{"compound": "H_i close to the Ge(111)–GeO₂ boundary", "system": "on the a-GeO₂ side, 1.5 Å from interface 1, bonds to O: 1 at charge +1, 1 at charge -1", "method": "HISS", "remark": "one site in one model; the H stays a proton, with its electrons on the stack's own atoms; the same calculation in HSE06 missed its lab check", "Fermi energy relative to the Ge VBM at which charge states +1 and 0 are equally stable [eV]": 0.60, "Fermi energy relative to the Ge VBM at which charge states 0 and -1 are equally stable [eV]": 0.85}